Calculated properties

Al0.7Ga0.3O1.5 on a GaN substrate was studied in r2SCAN meta-GGA (remark: a learned potential made the glass), where its insulator density equals 3.42 g/cm³ and its insulator's optical permittivity equals 2.77.
Within r2SCAN meta-GGA, amorphous Al2O3 on GaN (remark: a learned potential made the glass) is found to have an insulator density of 2.84 g/cm³ and an insulator's optical permittivity of 2.61.
amorphous Al0.9Hf0.1O1.13N0.28 on GaN was studied in r2SCAN meta-GGA (remark: a learned potential made the glass), where its insulator density equals 3.78 g/cm³ and its insulator's optical permittivity equals 3.19.
Within r2SCAN meta-GGA, Al0.5Si0.5O1.07N0.46 on a GaN substrate (remark: a learned potential made the glass) is found to have an insulator density of 2.55 g/cm³ and an insulator's optical permittivity of 2.74.
amorphous Ca0.6Ta0.4O1.6 on GaN was studied in r2SCAN meta-GGA (remark: a learned potential made the glass), where its insulator density equals 5.17 g/cm³ and its insulator's optical permittivity equals 3.35.
amorphous B2Hf2O7 on GaN was studied in r2SCAN meta-GGA (remark: a learned potential made the glass), where its insulator density equals 5.60 g/cm³ and its insulator's optical permittivity equals 3.05.
Within r2SCAN meta-GGA, MgSiO3 on a 4H-SiC substrate (remark: a learned potential made the glass) is found to have an insulator density of 2.59 g/cm³ and an insulator's optical permittivity of 2.40.
Al0.8Si0.2O0.97N0.42 on a GaN substrate was studied in r2SCAN meta-GGA (remark: a learned potential made the glass), where its insulator density equals 2.76 g/cm³ and its insulator's optical permittivity equals 2.94.
Within r2SCAN meta-GGA, Sc0.7Sn0.3O1.65 on a 4H-SiC substrate (remark: a learned potential made the glass) is found to have an insulator density of 4.47 g/cm³ and an insulator's optical permittivity of 3.98.
Within r2SCAN meta-GGA, Al0.8Si0.2O1.6 on a GaN substrate (remark: a learned potential made the glass) is found to have an insulator density of 2.62 g/cm³ and an insulator's optical permittivity of 2.45.
P0.7Si0.3O2.35 on a 4H-SiC substrate was studied in r2SCAN meta-GGA (remark: a learned potential made the glass), where its insulator density equals 1.94 g/cm³ and its insulator's optical permittivity equals 1.97.
amorphous GaTaO4 on GaN was studied in r2SCAN meta-GGA (remark: a learned potential made the glass), where its insulator density equals 5.92 g/cm³ and its insulator's optical permittivity equals 3.50.
Within r2SCAN meta-GGA, Sr0.8Hf0.2O1.2 on a 4H-SiC substrate (remark: a learned potential made the glass) is found to have an insulator density of 5.13 g/cm³ and an insulator's optical permittivity of 3.30.
Within r2SCAN meta-GGA, Y0.6B0.4O1.5 on a GaN substrate (remark: a learned potential made the glass) is found to have an insulator density of 4.19 g/cm³ and an insulator's optical permittivity of 3.25.
Within r2SCAN meta-GGA, B0.7Si0.3O1.65 on a 4H-SiC substrate (remark: a learned potential made the glass) is found to have an insulator density of 1.84 g/cm³ and an insulator's optical permittivity of 2.04.
Within r2SCAN meta-GGA, amorphous Zn0.9Hf0.1O1.1 on GaN (remark: a learned potential made the glass) is found to have an insulator density of 5.95 g/cm³ and an insulator's optical permittivity of 4.16.